{"formula": "Ba5S4Se", "sg": "C2/m, no. 12", "xc": "PET-OMat-S (machine-learned potential)", "energy of formation [eV/atom]": -2.08}
{"formula": "InZrHf2C", "sg": "P4/mmm, no. 123", "case": "at the lattice parameters of Hf2TiInC", "xc": "rev-vdW-DF2", "calculated band gap [eV]": 0.00}